We ran r²SCAN+rVV10 on YTe5 in P4/nmm and found that its mean plasma frequency within the layers is 8.54 eV. We ran derived from a sum over the Fermi surface (r²SCAN on LDA's structure, without spin-orbit coupling) on Ni3GaTe2 in P63/mmc and found that its mean plasma frequency within the layers is 4.92 eV.